Simulation summary

Crystal	Symmetry	Method	Remark	Calculated Eg [eV]	observed
zinc-blende MgSe	F-43m	DFT-HSE06	-	3.62	band gap 4.05 eV (zinc blende, 300 K)
NaCuCr2S4	Ima2	DFT-r2SCAN	-	0.86	-
CdAlCl5	I-4	HSEsol	-	4.43	-
BaSrTe4	I422	DFT-HSE06	-	1.02	-
tetragonal Sn2ZrO6	#136	DFT-HSE06	-	4.33	-
orthorhombic BiLiCs2	#63	HSEsol	-	1.07	-
cubic BaF2	Fm-3m	DFT-HSE06	-	8.83	band gap 10.5 eV
LiSbS2	C2/c	DFT-HSE06	-	2.21	-
MgAl2O4 spinel	Fd-3m	DD-r²SCANH	-	9.32	-
tetragonal InGd2CaN	#123	DFT-r2SCAN	-	0.00	-
Zn2BeMoN4	I-4	DFT-HSE06	-	2.98	-
hexagonal cesium orthoborate	#176	r²SCAN+rVV10	-	2.00	-
trigonal TlC8F	#143	r²SCAN+rVV10	-	0.19	-
TmTaO4	P2/c	DFT-HSE06	4f levels left out	5.82	-
Cs3Bi	Fm-3m	DFT-PBE	-	0.21	band gap 0.55 eV (β)
orthorhombic In3Ni2Li3O8	#22	DFT-r2SCAN	-	2.14	-